First-principles data

reaction Hf(N(CH3)2)2(NH3)(Cp)* → Hf(N(CH3)2)2(NH2)(Cp)* + H* on Hf/N-terminated HfN(100) by rev-vdW-DF2 (remark: the barrier may be too low, as DFT didn't follow the whole path) -> N-H bond length in the transition state (breaking bond) 1.33 angstrom, magnitude of the imaginary frequency at the transition state in the rigid-slab approximation 1322 cm⁻¹, transition-state net Bader charge of the adsorbate -0.67 e, ΔE$_{ZPE}$‡ for the forward reaction -0.08 eV
N$_2$H$_4$(a) → NH$_2$NH(a) + H(a) on the Rh(100) facet by rev-vdW-DF2 -> N-H bond length in the transition state (breaking bond) 1.52 angstrom, magnitude of the imaginary frequency at the transition state in the rigid-slab approximation 1157 cm⁻¹, transition-state net Bader charge of the adsorbate -0.06 e, ΔE$_{ZPE}$‡ for the forward reaction -0.23 eV
Ta(CH$_3$O)$_2$(NH$_2$)*-to-Ta(CH$_3$OH)(CH$_3$O)(NH)* step on an ε-TaN(10-11) slab terminated by N atoms by rev-vdW-DF2 -> N-H bond length in the transition state (breaking bond) 1.39 angstrom, O-H separation at the saddle point for the nascent bond 1.17 angstrom, magnitude of the imaginary frequency at the transition state in the rigid-slab approximation 920 cm⁻¹, transition-state net Bader charge of the adsorbate 0.02 e, ΔE$_{ZPE}$‡ for the forward reaction -0.14 eV
reaction CH$_2$NH$_2$* → CH$_2$NH* + H* on Al-terminated D023-ZrAl$_3$(110) by rev-vdW-DF2 -> N-H bond length in the transition state (breaking bond) 1.46 angstrom, magnitude of the imaginary frequency at the transition state in the rigid-slab approximation 1207 cm⁻¹, transition-state net Bader charge of the adsorbate -1.51 e, ΔE$_{ZPE}$‡ for the forward reaction -0.22 eV
*CHCHNH → *CHCHN + *H on the Co/Si-terminated CoSi$_2$(110) facet by rev-vdW-DF2 -> N-H bond length in the transition state (breaking bond) 1.50 angstrom, magnitude of the imaginary frequency at the transition state in the rigid-slab approximation 1129 cm⁻¹, transition-state net Bader charge of the adsorbate -1.77 e, ΔE$_{ZPE}$‡ for the forward reaction -0.21 eV
dissociation of adsorbed (CH$_3$)$_3$CNH$_2$ into adsorbed (CH$_3$)$_3$CNH and H on CO-precovered Mo(110) (10.7 CO per nm²), 1.12 nm² cell by rev-vdW-DF2 -> N-H bond length in the transition state (breaking bond) 1.49 angstrom, magnitude of the imaginary frequency at the transition state in the rigid-slab approximation 1290 cm⁻¹, transition-state net Bader charge of the adsorbate -0.14 e, ΔE$_{ZPE}$‡ for the forward reaction -0.16 eV
cleavage of NH* to H* + N* on Ru(10-15) predosed to a coverage of 8.9 NH/nm², 1.35 nm² cell by rev-vdW-DF2 (remark: the layer rearranges into a higher form than its reference, and a lower one may exist) -> N-H bond length in the transition state (breaking bond) 1.41 angstrom, magnitude of the imaginary frequency at the transition state in the rigid-slab approximation 1185 cm⁻¹, transition-state net Bader charge of the adsorbate -0.83 e, ΔE$_{ZPE}$‡ for the forward reaction -0.16 eV
NH$_2$(ads) → NH(ads) + H(ads) on Al-terminated Ni$_2$Al$_3$(10-11) by rev-vdW-DF2 -> N-H bond length in the transition state (breaking bond) 1.53 angstrom, magnitude of the imaginary frequency at the transition state in the rigid-slab approximation 1297 cm⁻¹, transition-state net Bader charge of the adsorbate -1.93 e, ΔE$_{ZPE}$‡ for the forward reaction -0.24 eV